DFT results

DFT (r2SCAN) predicts that CaCu₄In (F-43m, cubic) (ε_[001] = +0.75%, uniaxial) has a N(E) within ~0.2 eV of EF of 0.453 states/eV per atom, a total energy per atom referenced to zero strain of 0.275 meV per atom and a uniaxial stress (tension positive) of 0.734 GPa.
optPBE-vdW gives Ti₃Cu₃SiGe₂ (P-62m, hexagonal) (at the lattice parameters of Sc₃Cu₃SiGe₂) a N(E) within ~0.2 eV of EF of 1.000 states/eV per atom.
DFT-PBEsol predicts that Nb8Ir (I4/mmm) has a N(E) within ~0.2 eV of EF of 0.816 states/eV per atom, a Hill-averaged shear modulus GH of 65.01 GPa, a Hill Young's modulus EH of 176.4 GPa, an elastic stiffness coefficient c11 of 321.6 GPa, an elastic stiffness coefficient c12 of 148.5 GPa and an elastic stiffness coefficient c13 of 152.6 GPa.
hybrid DFT (HSE06) gives HfZr₃CN₃ (Pmm2, orthorhombic) (remark: doubtful: the k-mesh, or the interpolation on it, may be too coarse) a N(E) within ~0.2 eV of EF of 0.256 states/eV per atom.
BEEF-vdW predicts that KPd2P2 (I4/mmm) has a N(E) within ~0.2 eV of EF of 0.487 states/eV per atom, a Hill-averaged shear modulus GH of 19.12 GPa, a Hill Young's modulus EH of 48.40 GPa, an elastic stiffness coefficient c11 of 94.13 GPa, an elastic stiffness coefficient c12 of 13.12 GPa and an elastic stiffness coefficient c13 of 18.85 GPa.
AM05 gives WNi4 (R-3m) (on the lattice of WPd4) a N(E) within ~0.2 eV of EF of 1.904 states/eV per atom, a spin polarisation in the vicinity of the Fermi level of -60.71 % and a highest spin magnetic moment among all atomic sites of 0.717 μ_B.
MS-B86bl gives Zr4GaSnC2 (P-6m2) a N(E) within ~0.2 eV of EF of 0.293 states/eV per atom.
DFT (r2SCAN) predicts that Cu3Au-type Pt₃In (ε_[111] = +0.75%, uniaxial) has a N(E) within ~0.2 eV of EF of 0.733 states/eV per atom, an average Fermi velocity of 4.132 10⁵ m/s, a total energy per atom referenced to zero strain of 0.650 meV per atom and a uniaxial stress (tension positive) of 1.697 GPa.